Simulation summary

Crystal; Space group; Case; Theory; Remark; Surface energy γ [J/m^2]
Li₄Cu₂O; P4/nmm; (111) slab; r2SCAN; -; 1.12
SiAsH; R3m; (11-20) slab; r2SCAN+rVV10; -; 0.82
chromium dinitride (CrN₂); P6₃/mmc; (10-11) slab, no spin; r2SCAN; -; 2.73
Zn3V2O8; Cmce; (131) surface; r2SCAN; -; 0.69
TlRuI₃; Pnma; (203) slab; r2SCAN+rVV10; may be polar; 0.34
Cs₂RbAsTe₃; C2/c; (100) slab; r2SCAN+rVV10; -; 0.27
PrRe2SiC; Cmcm; (110) surface; r2SCAN; -; 2.13
AgZnPS4; I-4; (101) surface; r2SCAN+rVV10; -; 0.43